formula & system & method & remark & classical electron capture barrier at charge +1 from the configuration coordinate diagram [eV] & Marcus barrier for electron capture in charge state +1 [eV] & Eb (Marcus), hole capture, q = 0 [eV] \\
\hline
4H-carborundum & defect pair of H in an interstitial position and a Si-on-C antisite, on the hexagonal site of C, net spin 0 μB at charge +1 and 1 μB at charge 0, in a metastable form at charge +1 & DD-r2SCAN & one charge is never the lowest (negative U); one vibration describes it poorly; from an extrapolated curve; such barriers missed their lab check, and real ones can be far lower & 0.01 & 0.00 & 0.15 \\